Calculated properties

formula, case, functional, remark, base-10 logarithm of the uptake rate on Cu(111) relative to SiOCH at 250 °C, base-10 logarithm of the uptake rate on Cu(111) relative to SiOCH at 350 °C
bare Cu(111) versus methylated amorphous SiO2 (SiOCH model) with 2.8 Si-CH3 per nm² and 1.4 OH per nm², "initial uptake of bis(ethylcyclopentadienyl)ruthenium after the inhibitor benzotriazole (100 Pa; a full layer wherever it stays), precursor supplied at 10 Pa", transition-state theory on optB88-vdW//r2SCAN+rVV10 (no better than guessing on published processes), "r2SCAN+rVV10 missed its lab check on sticking probabilities; first steps on ideal surfaces, not a film's selectivity; one patch of a glass that a learned potential made; the slab may have a lower form; this approach missed its lab check on selectivity; uptake on Cu(111) is rough; uptake on SiOCH may be too high", -21.3, -18.6